Calculated properties

crystal; space group; case; functional; remark; enthalpy of formation [eV atom⁻¹]
NbSiC2; P3m1; -; LDA; doubtful: it includes the strain energy of another functional's geometry; 0.09
VNbC2; Imma, #74; -; PBEsol; -; -0.52
Sn2Se3S; -; 2D slab; LAK; doubtful: it includes the strain energy of another functional's geometry; -0.35
ScFe6Sn6; P6/mmm, #191; -; PBE; -; -0.10